* triclinic C13H12Br2N4OZn [P-1, triclinic]: r2SCAN+rVV10 2p-projected electron count per N site in the occupied bands 3.3, barycentre of the filled part of the N 2p band referenced to the valence band edge E_v -4.94 eV, 1s-projected electron count per H site in the occupied bands 0.6, barycentre of the filled part of the H 1s band referenced to the valence band edge E_v -6.13 eV, 4p-projected electron count per Br site in the occupied bands 5.7, barycentre of the filled part of the Br 4p band referenced to the valence band edge E_v -1.31 eV
* tetragonal ordered Hf3In0.75Al0.25 [P4/mmm, tetragonal]: r2SCAN reflectance (λ = 450 nm) 54 %, reflectance (λ = 550 nm) 58 %, reflectance (λ = 633 nm) 64 %, reflectance (λ = 650 nm) 64 %
* MgCo4Ge6 [I-42m]: r2SCAN elastic shear modulus 77.6 GPa, E 197 GPa, lateral contraction ratio ν 0.27, mass density 7.22 g/cm^3, hydrostatic bulk modulus 142 GPa, universal elastic anisotropy index 0.63
* Ti4GaSiN2 [P-6m2]: r2SCAN ⟨q_Bader⟩(Ti) 1.47 e, ⟨q_Bader⟩(Ga) -1.00 e, ⟨q_Bader⟩(Si) -1.14 e, ⟨q_Bader⟩(N) -1.88 e
* CsPb2GaF8 [P-1]: r2SCAN minimum Ga–F interatomic distance 1.88 Å, minimum Pb–F interatomic distance 2.28 Å, minimum Cs–F interatomic distance 3.00 Å
* monoclinic F3N2Pd2 [C2/m, monoclinic]: r2SCAN+rVV10 main component V_zz of the EFG tensor at N -5.56 ×10²¹ V/m², quadrupole asymmetry parameter for nitrogen 0.12, unsigned quadrupole coupling constant (QCC) of N 2.75 MHz, position of the highest-frequency peak in the nitrogen NQR spectrum 2.14 MHz
* tetragonal Al4Au3SnSr2 [P-4m2, tetragonal]: r2SCAN formation energy -0.62 eV/atom
* tetragonal Cr2F2OSe2Sr2 [I4/mmm, tetragonal]: r2SCAN net spin moment 0.00 μB per atom
* HfPtSi [F-43m]: r2SCAN + SOC valence-band split-off energy 0.63 eV, magnitude of the valence-band spin splitting 23 meV, conduction-band spin splitting Δ_c 0.00 meV, conduction band spin splitting parameter α_c 0.07 eV Å
* monoclinic B5K3O10Zn [P21/c, monoclinic]: r2SCAN volume per atom 13.3 Å³ per atom
* monoclinic AgNb3O8 [Cm, monoclinic]: r2SCAN minimum Nb–O interatomic distance 1.75 Å, minimum Ag–O interatomic distance 2.14 Å
* tetragonal Ga2Ir3Zn [P4/mmm, tetragonal]: r2SCAN main component V_zz of the EFG tensor at Zn 0.88 ×10²¹ V/m², quadrupole asymmetry parameter for zinc 0.00, unsigned quadrupole coupling constant (QCC) of Zn 2.60 MHz, position of the highest-frequency peak in the zinc NQR spectrum 0.779 MHz, main component V_zz of the EFG tensor at Ga -0.23 ×10²¹ V/m², quadrupole asymmetry parameter for gallium 0.00